Computed values

Q: What does B2GP-PLYP-D3(BJ)//ωB97X-D3(BJ) give for the GaBrI + Br⁻ channel of DEA to gaseous GaBr2I (remark: not checked against measurements)?
A: The Eth (thermochemical, 0 K) is 0.21 eV.

Q: What does DFT-HSE06 give for interstitial hydrogen in amorphous indium gallium zinc oxide (In:Ga:Zn = 4:1:1) (remark: a learned potential made the glass; not checked against measurements; some of its traps are shallow in r2SCAN, and may ionise in a larger cell)?
A: The standard deviation over sites of the energy difference ΔE (hydroxyl adjacent to two trapped electrons minus hydride) at charge -1 is 0.43 eV.